Calculations on subsurface O_i in Ir(111) (weakest-bound of 6 O_ads per cell (10.3 nm⁻²) taken to its lowest-energy O_sub site ≤ 2.15 Å deep, the rest remaining O_ads) with rev-vdW-DF2 yield a wavenumber ν̃ of the lowest of three localised oxygen vibrations in a static lattice of 509 1/cm, an O vib. freq. (fixed host, 2nd highest of 3 modes) of 572 1/cm and an O vib. freq. (fixed host, max. of 3 modes) of 647 1/cm.
With HSE06 on r2SCAN geometries, we obtain for an O atom (bonded to 2 In and 2 Zn at 1.92 to 2.21 Å) in amorphous indium gallium zinc oxide with an atomic ratio of In:Ga:Zn = 5:1:3 (non-defective cell, melt-quench realization 1) (remark: such values missed their lab check; a learned potential made the glass) a ¹⁷O quadrupolar coupling constant C_Q of 1.30 MHz.